compound & space group & functional & remark & result \\
\hline
Cs2CaICl3 & Immm & r2SCAN & doubtful & reciprocal of the direction-averaged inverse hole effective mass 1.804 m_e \\
Sc2In2GaN5 & R-3m & r2SCAN & doubtful & reciprocal of the direction-averaged inverse hole effective mass 0.669 m_e \\
Zr2PtS4Se2 & P3m1, #156 & rVV10 & doubtful: the gap is so narrow that the bands may be inverted & reciprocal of the direction-averaged inverse hole effective mass 1.043 m_e \\
ScKTe2 & R3m & r2SCAN & - & reciprocal of the direction-averaged inverse hole effective mass 0.360 m_e \\
Pb2AlTaO6 & Fm-3m & r2SCAN & - & reciprocal of the direction-averaged inverse hole effective mass 0.464 m_e; largest normal-mode wavenumber at the simulation cell's Brillouin-zone center 835.7 1/cm \\
ordered Sn0.5Si0.25Ge0.25O2 & I-4m2, #119 & r2SCAN & - & reciprocal of the direction-averaged inverse hole effective mass 2.740 m_e \\
ordered BeS0.5Te0.5 & I-42d, #122 & PBEsol & - & reciprocal of the direction-averaged inverse hole effective mass 0.527 m_e; polycrystalline shear modulus in the Voigt-Reuss-Hill approximation 51.84 GPa; E_Hill 126.6 GPa; C11 125.4 GPa; C12 49.50 GPa \\
BeAl2Te4 & I-4 & PBEsol & - & reciprocal of the direction-averaged inverse hole effective mass 0.298 m_e; polycrystalline shear modulus in the Voigt-Reuss-Hill approximation 24.29 GPa; E_Hill 60.16 GPa; C11 60.32 GPa; C12 30.36 GPa; C13 26.37 GPa \\
SrYCuSe3 & Cmcm & r2SCAN+rVV10 & - & reciprocal of the direction-averaged inverse hole effective mass 0.505 m_e \\
Mg4BiAsN6 & Cm, #8 & TASK & doubtful & reciprocal of the direction-averaged inverse hole effective mass 1.536 m_e \\
LaAlCN2O2 & P3m1 & r2SCAN & doubtful & reciprocal of the direction-averaged inverse hole effective mass 1.619 m_e \\
Ca2AgAlTe4 & I-42m & LDA & doubtful & reciprocal of the direction-averaged inverse hole effective mass 1.450 m_e \\
BeZnSi2Sb4 & I-4, #82 & AK13 & - & reciprocal of the direction-averaged inverse hole effective mass 0.179 m_e \\
Rb2NaLi3H6 & C2, #5 & PBEsol & - & reciprocal of the direction-averaged inverse hole effective mass 0.582 m_e; polycrystalline shear modulus in the Voigt-Reuss-Hill approximation 11.05 GPa; E_Hill 28.32 GPa; largest normal-mode wavenumber at the simulation cell's Brillouin-zone center 1102 1/cm; Voigt-Reuss-Hill Poisson ratio ν_VRH 0.282; vL (polycrystal) 4.095 km s⁻¹ \\
NaSbTi2O6 & C2/m, #12 & PBEsol & - & reciprocal of the direction-averaged inverse hole effective mass 1.151 m_e; polycrystalline shear modulus in the Voigt-Reuss-Hill approximation 39.12 GPa; E_Hill 99.50 GPa; Voigt-Reuss-Hill Poisson ratio ν_VRH 0.272; vL (polycrystal) 5.710 km s⁻¹ \\
CsInS2 & R-3m, #166 & WC & - & reciprocal of the direction-averaged inverse hole effective mass 0.705 m_e \\
BaCdH2O2F2 & Pm, #6 & PBEsol+D3(BJ) & doubtful & reciprocal of the direction-averaged inverse hole effective mass 3.897 m_e \\
ordered Sc0.5Al0.25Ga0.25N & C2/m, #12 & LDA & - & reciprocal of the direction-averaged inverse hole effective mass 0.578 m_e \\
In2AlP2As & Cm & vdW-DF3-opt1 & - & reciprocal of the direction-averaged inverse hole effective mass 0.141 m_e \\
SrCaAuBi & F-43m, #216 & WC & doubtful: the gap is so narrow that the bands may be inverted & reciprocal of the direction-averaged inverse hole effective mass 0.169 m_e \\
Mg4Zn2S3Se3 & P3m1, #156 & MGGAC & - & reciprocal of the direction-averaged inverse hole effective mass 0.697 m_e \\
ordered CuGaS0.5Te1.5 & C2, #5 & r2SCAN+D3(BJ)-ATM & - & reciprocal of the direction-averaged inverse hole effective mass 0.243 m_e \\
Ga7N3As4 & R3, #146 & r2SCAN & doubtful & reciprocal of the direction-averaged inverse hole effective mass 0.925 m_e \\
ordered Na2AgBr1.5Cl1.5 & Amm2, #38 & PBEsol & - & reciprocal of the direction-averaged inverse hole effective mass 0.683 m_e; polycrystalline shear modulus in the Voigt-Reuss-Hill approximation 12.64 GPa; E_Hill 33.37 GPa; largest normal-mode wavenumber at the simulation cell's Brillouin-zone center 194.7 1/cm; alloy formation enthalpy from the I4/mmm parent compounds Na2AgCl3 and Na2AgBr3 6.772 meV per atom; Voigt-Reuss-Hill Poisson ratio ν_VRH 0.320 \\
SrCdF4 & Cmc2_1, #36 & r2SCAN & doubtful & reciprocal of the direction-averaged inverse hole effective mass 3.075 m_e \\
Ga2Y2BN5 & Imm2, #44 & r2SCAN & - & reciprocal of the direction-averaged inverse hole effective mass 1.018 m_e \\
MgZn2S2Se & I-4m2, #119 & LDA & - & reciprocal of the direction-averaged inverse hole effective mass 0.411 m_e; polycrystalline shear modulus in the Voigt-Reuss-Hill approximation 23.85 GPa; E_Hill 64.75 GPa; C11 118.2 GPa; C12 43.91 GPa \\
CdAl4As4Te & R3m, #160 & LAK & - & reciprocal of the direction-averaged inverse hole effective mass 0.416 m_e \\
ordered In0.5Ga0.5S0.5Se0.5 & P6_3mc, #186 & r2SCAN & - & reciprocal of the direction-averaged inverse hole effective mass 0.419 m_e \\
K2YO6I & Fm-3m, #225 & TASK & doubtful & reciprocal of the direction-averaged inverse hole effective mass 1.945 m_e \\
Sc2SnSe4 & Fd-3m & PBEsol & - & reciprocal of the direction-averaged inverse hole effective mass 0.391 m_e; polycrystalline shear modulus in the Voigt-Reuss-Hill approximation 6.50 GPa; E_Hill 18.74 GPa; C11 61.37 GPa; C12 49.49 GPa \\
RbLiWO4 & I-4, #82 & mTASK & doubtful & reciprocal of the direction-averaged inverse hole effective mass 5.147 m_e \\